Computed values

GGA-PBE predicts that rock-salt ScN in Fm-3m (+3% biaxial strain in the (001) plane, other dimensions held) has an average nearest-neighbor distance of 2.255 angstrom, a shortest N–X distance (X in the first shell) of 2.255 angstrom and a longest N bond length in the first coordination shell of 2.323 angstrom.
rev-vdW-DF2 predicts that SnGeS2 in Pmc21, #26 (keeping the SnGeSe2 lattice) has an average nearest-neighbor distance of 2.516 angstrom and an average nearest-neighbor distance at the 3-coordinate S site of 2.602 angstrom.
GGA-PBEsol gives Cu5Ag2Mn3 in P4/mmm, #123 (under biaxial strain of +1.6% in the (001) plane, other dimensions fixed) an average nearest-neighbor distance of 2.596 angstrom, a shortest Mn–X distance (X in the first shell) of 2.552 angstrom and a longest Mn bond length in the first coordination shell of 3.147 angstrom.
GGA-PBE gives Ta5ZrC6 in P-3m1, #164 (under biaxial strain of -3% in the (0001) plane, other dimensions fixed) an average nearest-neighbor distance of 2.202 angstrom, a shortest Ta–X distance (X in the first shell) of 2.185 angstrom and a longest Ta bond length in the first coordination shell of 2.208 angstrom.
GGA-PBE predicts that Ca2Ge in Fm-3m (+4.5% biaxial strain in the (001) plane, other dimensions held) has an average nearest-neighbor distance of 3.216 angstrom, a shortest Ca–X distance (X in the first shell) of 3.216 angstrom and a longest Ca bond length in the first coordination shell of 3.216 angstrom.
PBE+D3(BJ) predicts that SnHfP2Cl2 in Pm, #6 (keeping the HfSnP2Br2 lattice) has an average nearest-neighbor distance of 2.523 angstrom and an average distance from the Cl site to the atoms in its nearest-neighbour shell of 2.578 angstrom.
PBE+D3(BJ) gives MoSSe in P-3m1, #164 (under biaxial strain of -4.5% in the (0001) plane, other dimensions fixed) an average nearest-neighbor distance of 2.415 angstrom, a shortest Mo–X distance (X in the first shell) of 2.372 angstrom and a longest Mo bond length in the first coordination shell of 2.499 angstrom.
GGA-PBE predicts that Ti2AuLaO6 in P4/mmm, #123 (keeping the LaAgTi2O6 lattice) has an average nearest-neighbor distance of 2.103 angstrom and an average nearest-neighbor distance at the 12-coordinate Au site of 2.860 angstrom.
GGA-PBEsol gives Te in Pm-3m (+1.5% shear strain between [110] and [001]) an average nearest-neighbor distance of 3.151 angstrom, a shortest Te–X distance (X in the first shell) of 3.151 angstrom and a longest Te bond length in the first coordination shell of 3.152 angstrom.
GGA-PBEsol gives LiKSe2 in P63/mmc, #194 (keeping the KLiS2 lattice) an average nearest-neighbor distance of 2.619 angstrom and an average distance from the Se site to the atoms in its nearest-neighbour shell of 2.358 angstrom.
r²SCAN gives GaBP2 in P-4m2 (on the lattice of AlBP2) an average nearest-neighbor distance of 2.121 angstrom and an average nearest-neighbor distance at the 4-coordinate Ga site of 2.305 angstrom.
GGA-PBEsol gives D022 NbAl3 in I4/mmm (+2.25% biaxial strain in the (001) plane, other dimensions held) an average nearest-neighbor distance of 2.766 angstrom, a shortest Al–X distance (X in the first shell) of 2.766 angstrom and a longest Al bond length in the first coordination shell of 2.901 angstrom.
PBE+D3(BJ) gives In2MgSiO6 in P-6m2, #187 (keeping the CdIn2SiO6 lattice) an average nearest-neighbor distance of 1.955 angstrom and an average nearest-neighbor distance at the 3-coordinate Mg site of 2.005 angstrom.
GGA-PBE predicts that Ti2NbHfO8 in Pm, #6 (shear strain of +2.4% between the [100] and [010] directions) has an average nearest-neighbor distance of 1.991 angstrom, a shortest Nb–X distance (X in the first shell) of 1.958 angstrom and a longest Nb bond length in the first coordination shell of 2.063 angstrom.
GGA-PBEsol predicts that Nb3TaO8 in Cmmm, #65 (uniaxial strain ∥ [001]: +1%, transverse dimensions constant) has an average nearest-neighbor distance of 2.019 angstrom, a shortest Nb–X distance (X in the first shell) of 2.010 angstrom and a longest Nb bond length in the first coordination shell of 2.084 angstrom.
rev-vdW-DF2 gives SnNiCl6 in R3, #146 (keeping the NiSnBr6 lattice) an average nearest-neighbor distance of 2.452 angstrom and an average nearest-neighbor distance at the 2-coordinate Cl site of 2.477 angstrom.